diamond cubic Si, interstitial Cl atom (Cl_i), charge 0, spin 1/2, about C2 symmetry; r2SCAN on HSE06 geometries (remark: the cell is far too small for this state; sensitive to the k-mesh); total chlorine spin population: 0.01 electrons; total silicon spin population: 1.00 electrons
baddeleyite (ZrO2), pair made of a Cl dopant on an O site and a Ta dopant on a Zr site (ClO–TaZr), charge 0, spin 1, on the O site with 3 Zr at a mean 2.09 Å, about C1 symmetry; r2SCAN on HSE06 geometries; total chlorine spin population: 0.06 electrons; total oxygen spin population: 0.49 electrons; total tantalum spin population: 1.13 electrons; total zirconium spin population: 0.32 electrons